{"formula": "diamond cubic Si", "sg": "Fd-3m", "case": "Ge on Si's site next to interstitial Co, charge +1, spin 1, about C2v symmetry, nucleus: Si with 4 Si at 2.36 to 2.39 Å and 1 Co at 2.73 Å, 2.73 Å from the atom with the most spin", "xc": "DD-PBE0 on HSE06 geometries", "remark": "the isotropic part lacks core polarization", "²⁹Si isotropic hyperfine coupling constant [MHz]": -7.49, "²⁹Si anisotropic hyperfine parameter b (with A∥ = a + 2b) [MHz]": 0.93}